First-principles data

Calculations on an O atom (bonded to H and C, and to La of the surface; donating an H bond to O) of intact adsorbed MeOH on unfunctionalized (0001) face of hexagonal La2O3 (0.83 nm⁻² coverage) with PBEsol ΔSCF on r²SCAN+rVV10 geometries (remark: not checked against measurements; at best metastable, as a reacted form is lower; a little less sure, as it converged slowly) yield an O 1s BE shift from O bonded to H and C in methanol vapor of -2.08 eV.
Calculations on an O atom (neighbours Ga at 1.88 Å (which has 4 O), In at 2.13 Å (6 O), In at 2.26 Å (6 O)) in amorphous 3:2:1 indium-gallium-zinc oxide (pristine, quenched model 5) with r²SCAN ΔSCF (remark: not checked against measurements; a learned potential made the glass) yield an oxygen 1s core-level binding energy minus its mean value in the film without defects of -0.15 eV.
With LAK ΔSCF on r²SCAN geometries, we obtain for an O atom (neighbours Ga at 1.84 Å (which has 4 O), Ga at 1.89 Å (5 O), Zn at 2.02 Å (5 O)) in amorphous Ga-Zn-O with Ga:Zn = 5:1 (pristine, quenched model 8) (remark: not checked against measurements; a learned potential made the glass) an oxygen 1s core-level binding energy minus its mean value in the film without defects of -0.13 eV.
Calculations on an O atom (neighbours Ga at 1.84 Å (which has 4 O), Ga at 1.84 Å (5 O), Zn at 2.05 Å (4 O)) in amorphous Ga-Zn-O with Ga:Zn = 2:1 (pristine, quenched model 5) with HSE06 ΔSCF on r²SCAN geometries (remark: not checked against measurements; a learned potential made the glass) yield an oxygen 1s core-level binding energy minus its mean value in the film without defects of 0.04 eV.
With r²SCAN ΔSCF on r²SCAN+rVV10 geometries, we obtain for an O atom (bonded to C; one of 2 alike) of intact adsorbed CoCp(CO)2 on clean Al(111) (0.91 nm⁻² coverage) (remark: not checked against measurements; partly dissociated, with a bond stretched by over 18%) a ΔE_B(O 1s) + Φ(adsorbate-free surface), relative to gaseous (C5H5)Co(CO)2, O bonded to C of -2.45 eV, an initial-state part of the O 1s shift (relative to O bonded to C in gaseous CoCp(CO)2, after adding the adsorbate-free surface's work function) of -0.09 eV and a final-state (screening) part of the O 1s shift (relative to O bonded to C in gaseous CoCp(CO)2, after adding the adsorbate-free surface's work function) of -2.36 eV.
With r²SCAN ΔSCF on HSE06 geometries, we obtain for an O atom (bonded to 2 Si at 1.60 to 1.68 Å with an angle of 137°; 1.6 Å from the defect's centre; 0.2 Å into the Si from the interface) at a Si dangling bond (backed by two Si and one O) (charge +1; 1.1 Å into the Si from the interface) in a stack of HfSiO4 on Si(001) (remark: atoms' shifts narrowly missed their lab check; one small model of the interface; includes this model's interface dipole) an O 1s binding energy shift relative to the average inside the defect-free amorphous HfSiO4 of 0.32 eV.
With HSE06 ΔSCF on r²SCAN+rVV10 geometries, we obtain for an O atom (in HORu; bonded to H and Ru; accepting an H bond from O) of the adsorbed product of the step O-Ru(C5H5)* + H2O + H2O → O-Ru(OH)* + CpH + H2O (earlier: RuCp2 binds at O-H and loses Cp as CpH) on silanol-terminated SiO2 (α-cristobalite, (101) face) with 4.9 single ≡Si–OH sites per nm² (0.61 nm⁻² coverage) (remark: not checked against measurements; the product may have lower forms) an oxygen 1s core-electron binding energy shift (ΔCEBE) from O bonded to 2 H in gaseous H2O of -2.95 eV.
With HSE06 ΔSCF on r²SCAN+rVV10 geometries, we obtain for an O atom (bonded to C, and to Y of the surface) of intact adsorbed HCOOH on clean bixbyite Y2O3(111) surface (0.52 nm⁻² coverage) (remark: not checked against measurements; at best metastable, as a reacted form is lower) an O 1s core-level shift (CLS) from the line of O bound to C in gas-phase HCOOH of -3.56 eV.
Calculations on the Nb_Zr–F_i complex in baddeleyite (zirconia) (charge 0, atom: O with 1 Nb at 1.92 Å and 2 Zr at 2.16 to 2.24 Å, 1.9 Å from the defect) with PBEsol ΔSCF on r²SCAN geometries (remark: such values missed their lab check) yield an O 1s BE shift referenced to the same crystallographic site in the pristine host of 0.48 eV and an O 1s BE shift referenced to the mean over O sites in the pristine host of 0.26 eV.
With HSE06 ΔSCF on r²SCAN+rVV10 geometries, we obtain for an O atom (bonded to C, and to Ti of the surface) of intact adsorbed acetic acid on fluorine-passivated anatase TiO2(101), 5.2 terminal + 5.2 bridging F per nm² (0.86 nm⁻² coverage) (remark: not checked against measurements) an O 1s core-level shift (CLS) from the line of O bound to C in gas-phase AcOH of 0.98 eV.
With PBEsol ΔSCF on r²SCAN+rVV10 geometries, we obtain for an O atom (in C3H7O; bonded to C, and to 3 Mo of the surface) of reacted Ti(OiPr)4 (split into C9H21O3Ti (on Mo and O) and C3H7O (on Mo)) on 0.5 ML O(3-fold hollow)/Mo(110)-(2×1) (0.55 nm⁻² coverage) (remark: not checked against measurements; other products may be lower) a core-level O 1s binding-energy shift (relative to O bonded to C and Ti in gaseous Ti(OiPr)4, after adding the adsorbate-free surface's work function) of 0.76 eV.
Calculations on an O atom (bonded to 2 Zr at 2.13 to 2.31 Å and 2 Hf at 2.17 to 2.30 Å; 3.5 Å from the defect's centre; 4.1 Å into the orthorhombic Hf0.5Zr0.5O2 from the electrode's outer plane that the polarization points away from) at interstitial H (1.5 Å into the orthorhombic Hf0.5Zr0.5O2 from the electrode's outer plane that the polarization points away from) in a stack of Hf0.5Zr0.5O2 (orthorhombic) between two W(001) contacts with PBEsol ΔSCF on r²SCAN geometries (remark: atoms' shifts narrowly missed their lab check; one small model of the interface; the shift's zero is unsure by a few tenths of an eV) yield an O 1s XPS shift relative to the mean line of pristine orthorhombic-phase Hf0.5Zr0.5O2, 3 to 5.5 Å from the metal of -0.06 eV, an initial-state part of the O 1s shift (relative to the mean line 3 to 5.5 Å from the metal in the orthorhombic Hf0.5Zr0.5O2 without the defect) of 0.03 eV and a final-state (screening) part of the O 1s shift (relative to the mean line 3 to 5.5 Å from the metal in the orthorhombic Hf0.5Zr0.5O2 without the defect) of -0.09 eV.